Simulation summary

- Cu3Pt [I4/mmm]: DFT (PBEsol) density of states within about 0.4 eV of the Fermi level 0.389 states/eV per atom
- ReFeCa2O6 [P21/c], (010)-oriented surface, 5.5 Å film: DFT (PBEsol) electron affinity 4.2 eV
- K3ZrTa2O9 [P-3m1], neutral K vacancy (site 1 of 2), 45-atom cell, from the pure elements: SOGGA11 (remark: doubtful: it includes the strain energy of another functional's geometry) defect formation energy 3.0 eV
- TaNb5As2P4 [P1], neutral As-on-Nb antisite (site 3 of 5), 48-atom cell, from the pure elements: MS0 (remark: doubtful: it includes the strain energy of another functional's geometry) defect formation energy 4.0 eV
- ordered PbS0.2Se0.4Te0.4 [C2/m]: revTPSS hole mass (harmonic mean over directions) 0.157 m_e
- half-Heusler MnNiSb, (110)-oriented surface, 4.1 Å film: DFT (PBEsol) mean distance to the nearest neighbour 2.402 Å, distance between the film's outermost nuclei 2.305 Å, shortest distance between two atoms 2.346 Å
- ordered Mn2Ga0.5Al2.5 [C2/m]: optPBE-vdW density of states within about 0.2 eV of the Fermi level 0.586 states/eV per atom, spin polarisation near the Fermi level -26.98 %, largest spin moment on one atom 2.337 μB
- Bi3ScSe4TeS [Cm]: hybrid DFT (HSE06) calculated band gap 1.3 eV
- hexagonal lanthanum sesquioxide, Cd replacing La, 1 in 18: DFT-LDA (remark: doubtful: it includes the strain energy of another functional's geometry) substitution energy 8.1 eV
- ordered Sn2SbTe0.5Se0.5 [Fmm2], neutral missing Sb atom, 32-atom cell, from the pure elements: DFT (r2SCAN) defect formation energy 0.7 eV
- VMo2NbS8 [Cm], neutral Mo vacancy (site 2 of 2), 24-atom cell: DFT (PBEsol) (remark: doubtful: the cell, or its vacuum, may be too small for this result) density of states within about 0.4 eV of the Fermi level 0.423 states/eV per atom
- LaBa5O6 [C2/m], neutral He interstitial defect, 36-atom cell, from the pure elements: DFT (PBEsol) defect formation energy 1.0 eV
- HgCd2S2Te [I-4m2], (100)-oriented surface, 4.3 Å film: DFT (r2SCAN) electron affinity 4.1 eV
- NbW6Al [C2/m]: DFT (r2SCAN) lattice constant a 7.778 Å, lattice constant b 4.484 Å, lattice constant c 7.777 Å, density 15.89 g/cm³, mean distance to the nearest neighbour 2.723 Å, mean distance from Nb to its 8 nearest neighbours 2.736 Å
- ordered KLiS0.5Se0.5 [P4mm], neutral S antisite on the Se site, 24-atom cell: hybrid DFT (HSE06) calculated widest gap near the Fermi level 3.806 eV, calculated gap between filled and empty levels 3.806 eV
- ordered Cd0.8Hg0.2S0.8Se0.2 [Imm2]: HISS calculated smallest direct gap 1.782 eV